{"formula": "cubic Ni3Th3Sb4", "sg": "#220", "xc": "r²SCAN+rVV10", "formation energy per atom [eV atom⁻¹]": -1.01}
{"formula": "trigonal GaSi4P", "sg": "#156", "xc": "r²SCAN+rVV10", "formation energy per atom [eV atom⁻¹]": -0.15}
{"formula": "trigonal BaAg2S2", "sg": "#164", "xc": "r2SCAN", "formation energy per atom [eV atom⁻¹]": -1.05}
{"formula": "tetragonal NiMg2CaO4", "sg": "#123", "xc": "PBE", "formation energy per atom [eV atom⁻¹]": -2.12}